Simulation summary

We ran r2SCAN on migration of the H interstitial in o-HfO₂ [No. 29] (path: the lowest for long-range travel along one line, charge -1) (remark: not checked against measurements) and found that its lowest principal value of the saddle's elastic dipole less the ground state's orientation average (positive if it expands the crystal) is -14.3 eV, its middle principal value of the saddle's elastic dipole less the ground state's orientation average (positive if it expands the crystal) is -2.0 eV and its highest principal value of the saddle's elastic dipole less the ground state's orientation average (positive if it expands the crystal) is 6.8 eV.

We ran PBEsol on migration of the Pd interstitial in beta-SiC (path: the lowest for long-range travel, charge 0) (remark: a rival form or path lies close; not checked against measurements) and found that its lowest principal value of the saddle's elastic dipole less the ground state's orientation average (positive if it expands the crystal) is -7.4 eV, its middle principal value of the saddle's elastic dipole less the ground state's orientation average (positive if it expands the crystal) is -2.6 eV and its highest principal value of the saddle's elastic dipole less the ground state's orientation average (positive if it expands the crystal) is 19.4 eV.